Simulation summary

## Mg-doped wurtzite Al0.67Sc0.33N with 18.8% cation substitution and compensating N vacancies on 6.25% of N sites, 0 GPa, Al23Sc16Mg9N45 quasirandom supercell, single configuration
DFT-HSE06 results
remark: the same calculation in r2SCAN+rVV10 missed its lab check
in-plane optical dielectric constant (perpendicular to c): 4.70
ε_zz^∞ (z ∥ c): 4.98

## N2H4 on the 2×1 Si(100) surface, each dimer half OH- and half H-terminated, with the OH ends all on one side of the row, associative (non-dissociative) adsorption at 0.85 nm⁻²
HSE06-D3//r2SCAN+rVV10 results
remark: not checked against measurements
adsorption energy, defined as E(adsorbate/surface) − E(surface) − E(free adsorbate): -0.82 eV

## Mg impurity at the hcp Ru (10-11)[1-210] symmetric tilt GB, solute coverage 1.52 atoms/nm²
DFT-PBEsol results
remark: the same calculation in r2SCAN missed its lab check
minimum segregation energy over all sites, relative to the most stable bulk Ru site (negative if bound): -0.32 eV

## non-crystalline In-Ga oxide of metal composition In:Ga = 2:1, defect-free, melt-quenched sample 1
HSE06 ΔSCF on r2SCAN geometries results
remark: such values missed their lab check; a learned potential made the glass
shift in the average binding-energy separation (O 1s minus In 3d) with respect to crystalline In2O3: 0.07 eV
average O 1s − Ga 2p core-level binding energy difference minus that of crystalline β-Ga2O3: -0.34 eV

## 2H-tungsten(IV) sulfide, Er_W
r2SCAN+rVV10 results
remark: the spin is unsure
number of unpaired non-4f electrons (q = 0): 1
number of unpaired non-4f electrons (q = -2): 1
number of unpaired non-4f electrons (q = -3): 0.0

## gaseous CoF(CO), name: carbonylfluorocobalt
B2GP-PLYP-D3(BJ)//ωB97X-D3(BJ) results
remark: not checked against measurements; the double hybrid and the other functionals disagree
vertical electron affinity EA_v: 0.43 eV
anion VDE: 1.02 eV

## homogeneous gas-phase protolytic reaction between SiH2Cl2 and (CH3)3CNH2 producing SiH2ClNHC(CH3)3 and HCl
PW6B95-D3(BJ)//ωB97X-D3(BJ) results
remark: the same calculation in ωB97M-V missed its lab check on activation energies; the saddle lies below the separated products
298 K activation enthalpy for the singlet channel measured from the separated-reactant asymptote: 15.8 kJ mol⁻¹

## reaction Rh(acac)(CO)2* + O* → Rh(CH3C(O)CHC(CH2)O)(CO)2* + OH* on Rh(211), acac: acetylacetonate
rev-vdW-DF2 results
remark: this method puts whole depositions too far uphill
reaction energy for separately adsorbed reactants and products: -0.39 eV